Computed values

Formula; Symmetry; System; Functional; Lowest optical phonon at the zone centre (negative if imaginary) [cm⁻¹]
Rh2Co3Ni; C2/m; +2% uniaxial strain along [001], other dimensions held; DFT (r2SCAN); 112.6
AuCoS2; R-3m; -; DFT (r2SCAN); 93.09
Cd4Zn2STe5; P3m1; -; DFT-PBEsol; 19.47
orthorhombic Ti₄Bi₂Sb₅As; Amm2, No. 38; -; DFT (r2SCAN); 60.74